DFT results

Q: What does MS2 give for Pt2Mo in Immm (remark: doubtful: it includes the strain energy of another functional's geometry)?
A: The formation energy per atom is -0.40 eV per atom.

Q: What does PBE give for Al2YScN4 in P4mm?
A: The formation energy per atom is -1.29 eV per atom.

Q: What does PBEsol give for TaTiCN in P4/mmm?
A: The formation energy per atom is -1.20 eV per atom.

Q: What does PET-OMAD-S (machine-learned potential) give for TiHf2C2N in P3m1?
A: The formation energy per atom is -1.33 eV per atom.